Task: estimate the DFT-LDA result for LaCoO3 [R-3c] (biaxially strained by +1% in the (0001) plane, cell otherwise fixed).
Answer: N(E) within ~0.2 eV of E_F 0.678 states/eV per atom

Task: estimate the rMS-RPBEl result for SrCdCu4O6 [Pmm2] (remark: doubtful: it includes the strain energy of another functional's geometry).
Answer: E_form -0.85 eV per atom

Task: estimate the OFR2 result for K2TeAt6 [I4/m].
Answer: theoretical smallest direct gap 1.442 eV

Q: What does DFT (PBEsol) give for Ti2V2C3 [R3m] ((0001) plane strained biaxially by +1%)?
A: The N(E) within ~0.2 eV of E_F is 0.507 states/eV per atom, the E_strain is 2.703 meV atom⁻¹ and the mean in-plane stress (negative in compression) is 4.375 GPa.

Task: estimate the GW (G0W0 from r2SCAN) result for CIN [Pmmn].
Answer: theoretical smallest direct gap 7.405 eV

Task: estimate the PET-OMat-S (machine-learned potential) result for LaPtPb2Si [I4mm].
Answer: lowest optical phonon frequency at Γ (imaginary shown as negative) 43.32 cm^-1

Task: estimate the DFT (PBEsol) result for Nb6WSi [Pm-3].
Answer: Voigt-Reuss-Hill Poisson ratio ν_VRH 0.322, polycrystalline longitudinal elastic wave velocity v_l 5.747 km s⁻¹, polycrystalline transverse sound velocity 2.947 km s⁻¹ and Debye temperature (elastic) 384.0 K

Task: estimate the LAK result for Ga7N2P5 [I-4m2].
Answer: hole conductivity effective mass (directional harmonic mean) 0.265 m_e

Q: What does PET-MAD-S 1.6+D3(BJ) (machine-learned potential) give for Sr8SnPbO12 [R-3] (-1% uniaxial deformation along [11-20])?
A: The E_strain is 0.502 meV atom⁻¹ and the uniaxial stress (+ tensile, − compressive) is -1.057 GPa.

Q: What does DFT (PBEsol) give for GeSi5 [P-3m1]?
A: The theoretical E_g is 0.25 eV.

Q: What does r2SCAN+D3(BJ) give for CH4N2O [P2_12_12]?
A: The lowest optical phonon frequency at Γ (imaginary shown as negative) is 91.75 cm^-1.

Task: estimate the r2SCAN meta-GGA result for Zr2MnCu [Immm].
Answer: length of lattice vector a 6.400 Å, unit-cell parameter b 6.447 Å, c-axis lattice parameter 12.89 Å, density 7.518 g/cm³, average nearest-neighbor distance ⟨d_NN⟩ 2.760 Å and shortest Cu–X distance (X in the first shell) 2.775 Å

Q: What does optPBE-vdW give for ScV2 [P6/mmm] ((0001) plane strained biaxially by +2%) (remark: doubtful)?
A: The E_strain is 9.287 meV atom⁻¹.

Task: estimate the PET-OMat-S (machine-learned potential) result for MnB4 [Immm] (+2.4% biaxial strain in the (100) plane).
Answer: E_strain 15.95 meV atom⁻¹ and mean in-plane stress (negative in compression) 14.01 GPa

Q: What does r2SCAN+rVV10 give for Hf2FePtSb2 [I-42d] ((001) plane strained biaxially by -2.4%)?
A: The hole conductivity effective mass (directional harmonic mean) is 1.390 m_e, the E_strain is 21.81 meV atom⁻¹ and the mean in-plane stress (negative in compression) is -7.622 GPa.

Task: estimate the rev-vdW-DF2 result for NbZr3Se6Te2 [P3m1].
Answer: V/N 25.5 A^3/atom